With r²SCAN, we obtain for the (100) surface of CdGeO3 perovskite in Pnma (10.6 Å film) (remark: doubtful: the cells may differ in a second way, such as a distortion that only some of them made, so their differences needn't come from the stated change) a γ_surf of 1.0 J m⁻².
Calculations on the (101̄0) surface of ZrAgAl in P6̄2m, #189 (t_film = 5.9 Å) with r²SCAN yield a γ_surf of 1.9 J m⁻².
With PET-OMAD-S+D3(BJ) (machine-learned potential), we obtain for the (100) surface of CdHg2SeTe2 in Cmc21 (13.5 Å film) a γ_surf of 0.4 J m⁻².
Calculations on the (001) surface of TaPt₂ in I4/mmm, #139 (t_film = 8.4 Å) with HSE (remark: doubtful: it includes the strain energy of another functional's geometry) yield a γ_surf of 2.6 J m⁻².
With GGA-PBEsol, we obtain for the (001) surface of Mg₅In₂Sn₂ in C2/m, #12 (t_film = 18.5 Å) a γ_surf of 0.6 J m⁻².
Calculations on the (101) surface of V₅MoMn₄ in P4/mmm, #123 (t_film = 11.3 Å) with OFR2 (remark: doubtful: it includes the strain energy of another functional's geometry) yield a γ_surf of 3.5 J m⁻².
Calculations on the (110) surface of YWC2 in Pnma (4.3 Å film) with GGA-PBEsol yield a γ_surf of 2.4 J m⁻².
Calculations on the (110) surface of BaPdTe in I4₁md, #109 (t_film = 11.4 Å) with GGA-PBEsol yield a γ_surf of 0.6 J m⁻².